The (001) surface of NaBaMn4As4 (P4/mmm) was studied in r2SCAN, where its work function equals 3.60 eV.

the (323) LiTa₅Ru₆ surface (Immm) was studied in r2SCAN, where its work function equals 3.98 eV.

the (001) Zr₂Cr₄Si₅ surface (Ibam) (no spin) was studied in r2SCAN, where its work function equals 4.02 eV.

Within r2SCAN, the (20-1) Sc₂CoSi₂ surface (C2/m) is found to have a work function of 3.21 eV.

Within r2SCAN+rVV10, the (10-14) surface of beta-MoB2 (R-3m) is found to have a work function of 4.84 eV.

Within r2SCAN+rVV10, the (011) NaCdBi surface (Pnma) is found to have a work function of 3.16 eV.

Within PBEsol, the (101) BiSc₂O₂ surface (I4/mmm) is found to have a work function of 4.01 eV.

Within r2SCAN, the (10-14) surface of Sc2SiTe (R-3m) is found to have a work function of 4.26 eV.

Within r2SCAN, the (11-20) Nb₃N₂ surface (R-3c) is found to have a work function of 3.42 eV.

the (121) Ni₄Si surface (I4/m) (no spin) was studied in r2SCAN, where its work function equals 5.12 eV.

Within r2SCAN, the (131) surface of MnPt5 (Cmmm) is found to have a work function of 5.34 eV.

Within r2SCAN, the (101) surface of Pd5Ag2Bi (I4/mmm) is found to have a work function of 4.41 eV.